Computed values

When TiIrGe (space group Pnma) is calculated with r2SCAN meta-GGA, the worst-axis ρ0λ is 22.6 ×10⁻¹⁶ Ω m².
We ran r2SCAN meta-GGA on AuCrPt2 (space group P4/mmm, #123) and found that its worst-axis ρ0λ is 12.0 ×10⁻¹⁶ Ω m² and its degree of spin polarization of the current is 41 %.
We ran r²SCAN+U on ditungsten pentoxide (space group Cmmm, #65) and found that its worst-axis ρ0λ is 646 ×10⁻¹⁶ Ω m² and its degree of spin polarization of the current is 100 %.
We ran r2SCAN meta-GGA on CaS6Y5 (space group C2/m, #12) and found that its worst-axis ρ0λ is 18.6 ×10⁻¹⁶ Ω m².
When Nb3Mn7FeIn (space group P3m1) is calculated with r2SCAN meta-GGA, the worst-axis ρ0λ is 44.8 ×10⁻¹⁶ Ω m².
We ran r2SCAN meta-GGA on hexagonal BaSe3V and found that its worst-axis ρ0λ is 53.8 ×10⁻¹⁶ Ω m² and its degree of spin polarization of the current is 91 %.
When Sc3Mg2Zr3 (space group Immm) is calculated with r2SCAN meta-GGA, the worst-axis ρ0λ is 64.4 ×10⁻¹⁶ Ω m².
When Ce2ONSe (space group P3m1) is calculated with r2SCAN meta-GGA, the worst-axis ρ0λ is 404 ×10⁻¹⁶ Ω m² and the degree of spin polarization of the current is 100 %.
When Ca2Ga3Ni4Zn (space group P-4m2, #115) is calculated with r2SCAN meta-GGA, the worst-axis ρ0λ is 18.7 ×10⁻¹⁶ Ω m² and the degree of spin polarization of the current is 21 %.
We ran r2SCAN meta-GGA on Co2Hf2Zr3 (space group C2/m, #12) and found that its worst-axis ρ0λ is 28.8 ×10⁻¹⁶ Ω m².
We ran r2SCAN meta-GGA on Mg4Zr (space group I4/mmm, #139) and found that its worst-axis ρ0λ is 27.6 ×10⁻¹⁶ Ω m².
We ran r2SCAN meta-GGA on Ge4La2PdRh3 (space group P-4m2, #115) and found that its worst-axis ρ0λ is 36.5 ×10⁻¹⁶ Ω m².
We ran r2SCAN meta-GGA on AgZn (space group I41/amd, #141) and found that its worst-axis ρ0λ is 16.6 ×10⁻¹⁶ Ω m².
We ran r2SCAN meta-GGA on BInIrRh2 (space group P4/mmm, #123) and found that its worst-axis ρ0λ is 14.0 ×10⁻¹⁶ Ω m².
We ran r2SCAN meta-GGA on Mg5Ni4Y9 (space group P4/mmm, #123) and found that its worst-axis ρ0λ is 33.4 ×10⁻¹⁶ Ω m².
When BaRh6Si4 (space group P-6m2, #187) is calculated with r2SCAN meta-GGA, the worst-axis ρ0λ is 24.9 ×10⁻¹⁶ Ω m².